First-principles data

## tetragonal GeO2, Fe replacing Ge, charge 0, spin 1, about D2h symmetry, nucleus: Ge with 6 O at 1.87 to 1.91 Å, 2.86 Å from the atom with the most spin, mean of 2 alike
PBEsol on HSE06 geometries results
quadrupole coupling eQVzz/h of ⁷³Ge: 18.2 MHz
net spin on the atom (in its Voronoi cell): -0.002 electrons